DFT results

Formula & Space group & Case & Functional & Remark & Result \\
\hline
cubic MgAg$_{2}$Zn & Fm-3m & - & LAK & not checked against measurements & S$_{F}$, summed over both spins 34.8 Å⁻²; average carrier speed at the Fermi level 14.5 ×10⁵ m/s; DOS at E$_{F}$ 0.250 states/(eV atom) \\
hydroxylated m-HfO$_{2}$(-111) slab with 2.3 singly coordinated and 2.3 bridge-bonded OH groups per nm² of surface & - & surface Hf atom (bonded to 6 O, and to F of the adsorbate; 1.5 Å below the adsorbate-free surface's top heavy atom; one of 2 alike) beside reacted F2 (split into 2 × F (on Hf)), 0.76 nm⁻² coverage & HSE06 ΔSCF on r2SCAN+rVV10 geometries & its lab check passed, but had no case like this; other products may be lower; less sure for a transition metal in a compound & Hf 4f7/2 CLS relative to the substrate component 0.11 eV \\
interstitial H in a-InGaZnO$_{4}$ at a reduced density of 5.24 g/cm³ & - & model 8 (168 atoms/cell) & HISS & a learned potential made the glass; not checked against measurements & depth of the (+1/-1) level below the conduction band edge with each charge state at its most stable site and only the hydride counted at -1 -0.51 eV; thermodynamic (+1/-1) level measured downwards from the conduction band minimum, with the site optimized separately for each charge state -0.37 eV \\
initially clean bixbyite Y$_{2}$O$_{3}$(111) with 1.5 O atoms per nm² each replaced by 2 Cl & - & in-plane supercell area: 1.94 nm2 & HSE06//r2SCAN+rVV10 & - & ΔV$_{vac}$ relative to the unmodified surface, referenced to the bulk-like potential in the slab interior 0.96 eV \\
dissociation of adsorbed CH$_{2}$CHCH$_{2}$ into CH$_{2}$CCH$_{2}$* and H* on Al-terminated θ-CuAl$_{2}$(001) & - & - & harmonic transition-state theory on RPBE//rev-vdW-DF2 & - & log10(k$_{f}$/s⁻¹) at 200 °C -0.9; log10(k$_{f}$/s⁻¹) at 300 °C 1.6; log10(k$_{f}$/s⁻¹) at 400 °C 3.4; lg(k$_{rev}$/s⁻¹) at 300 °C, site-normalised, unit coverages 3.6 \\
amorphous Al$_{2}$O$_{3}$ sandwiched between W(110) electrodes with 6.2 additional O atoms/nm² & - & O atom (bonded to 3 W at 2.04 to 2.20 Å; 1.3 Å outside the electrode's outer plane) in a stack & r²SCAN & one small model of the interface; the stack has a lower, rebuilt form & net atomic charge of O from Bader analysis of the ground state -1.26 e \\
wurtzite ZnO with Mg on 16.7% of the cation sites & - & (0001) film at -1% biaxial strain, one quasi-random Zn40Mg8O48 cell, single domain & LDA & not checked against measurements & piezoelectric coefficient e$_{33}$ 1.24 C m⁻²; piezoelectric coefficient e$_{31}$ -0.74 C m⁻²; piezoelectric coefficient e$_{15}$ -0.56 C m⁻²; e31,f piezoelectric coefficient of a substrate-clamped film -1.36 C m⁻² \\
α-gallia & R-3c & Ta$_\text{i}$ defect & DD-RSH-CAM & a lower state may be missing; spin-orbit coupling matters here, and is left out; less sure for a partly filled d or f shell; an unsure finite-size correction; the host's gap may be too wide; this method missed its lab check & trap level E$_{t}$ − E$_{v}$ (+5/+3) 4.12 eV; trap depth E$_{c}$ − E$_{t}$ (+5/+3) 1.78 eV \\
polar orthorhombic (Pca21) ZrO2 with uncompensated vacancies on 3.12% of the O sites & - & (001) film at +2% biaxial strain, Zr32O62 cell, single domain, axis 1 the long one and 3 along the polarization as counted from fluorite & r²SCAN & not checked against measurements & stiffness matrix element C11 237 GPa; stiffness matrix element C22 342 GPa; stiffness matrix element C33 310 GPa; stiffness matrix element C23 99 GPa; stiffness matrix element C13 62 GPa; stiffness matrix element C12 71 GPa \\
rock-salt MgO with 4 Be for Mg in 16 formula units & - & one quasi-random cell, (001) film clamped to the lattice of NbN, space group P1, pseudocubic axes a ≤ b & LDA & the same calculation in r2SCAN+rVV10 missed its lab check; the rock-salt cell is far from its ideal form; r2SCAN+rVV10 missed a lab check of how strain shifts anatase's soft mode & frequency of the soft mode polarized along a 109 cm-1; soft-mode frequency along the b axis 109 cm-1; soft-mode frequency ω$_{s}$ in the c direction 178 cm-1; ratio of the soft-mode dielectric strength to the ionic permittivity along a 0.13; ratio of the soft-mode dielectric strength to the ionic permittivity along b 0.10; soft-mode dielectric strength normalised to the sum over all polar phonons (E ∥ c) 0.10 \\
cubic molybdenum (Mo) & Im-3m & unsupported 0.73-nm-thick nanosheet with (111) faces, made, 8 atomic layers thick, top surface covered by an ordered nitrogen overlayer at 5.8 atoms nm⁻², T = 300 K, current ∥ [10-1] & r²SCAN & not checked against measurements & width-normalized ballistic conductance 3.51 G₀/nm; G$_{ballistic}$/A 0.373 ×10¹⁵ S/m²; ballistic conductance per unit area relative to bulk 0.324; σ/σ$_{bulk}$ (same constant τ) 0.0909; ballistic conductance ratio G/G$_{clean}$ (same crystallographic direction) 0.486 \\
ion-pair production in the gas phase (e + Al(SH)$_{2}$ → Al(SH)⁺ + SH⁻ + e) & - & - & PBE0-D3(BJ)//ωB97X-D3(BJ) & not checked against measurements & thermodynamic threshold energy at 0 K 8.67 eV \\